Calculated properties

With SevenNet-l3i5 (machine-learned potential), we obtain for Lu2CN2O2 (P63/mmc, No. 194) a volume of 13.2 Å³ per atom.

With PBEsol, we obtain for Al4PBiSb2 (R3m) a formation energy of -0.11 eV per atom.

With PET-OMAD-S (machine-learned potential), we obtain for Ga2Al3P2Sb3 (R3m, No. 160) (under 3 GPa) a lowest optical phonon at the zone centre (negative if imaginary) of 32.99 cm⁻¹.

With PET-OMAD-S (machine-learned potential), we obtain for AgCuSb (F-43m, No. 216) (remark: without LO-TO splitting) a highest zone-center phonon of 173 cm⁻¹.